Calculations on BaLaTe2 (space group R-3m) with DFT-LDA yield a computed bandgap of 0.0 eV. Calculations on tetragonal Y3Fe2In (space group P4/mmm) with DFT (PBEsol) yield a net magnetization of 0.5 Bohr magnetons per atom. With WC, we obtain for monoclinic Ca2ZnCd3Ga2Al2 (space group C2) (+2.25% shear strain between [001] and [010]) a computed bandgap of 0.0 eV. Calculations on tetragonal Li2AgPSe4 (space group I-42m) with DFT (PBEsol) yield a Debye temperature Θ_D from the average sound velocity of 177.2 K. Calculations on Mo3IrRhAl3 (space group P3m1) with PET-OMAD-S (machine-learned potential) yield a lowest zone-center optical phonon frequency (negative if imaginary) of 98.42 cm^-1. With DFT-LDA, we obtain for trigonal Co5IrNi3 (space group P31m) (remark: doubtful: it includes the strain energy of another functional's geometry) a formation energy from the elements of 0.0 eV atom⁻¹. With PET-MAD-S 1.6 (machine-learned potential), we obtain for orthorhombic ordered BaSe0.75Te0.25 (space group Pmmm) a G_Hill of 22.80 GPa, a Hill-averaged Young's modulus of 56.67 GPa, a ν (Hill average) of 0.243, a polycrystalline longitudinal elastic wave velocity v_l of 3.680 km/s, a transverse acoustic velocity v_T in polycrystalline form of 2.144 km/s and a Debye temperature Θ_D from the average sound velocity of 210.2 K. Calculations on orthorhombic Ta2AlW6Ti3 (space group Imm2) with EAM (force field) yield a bulk modulus B of 206 GPa.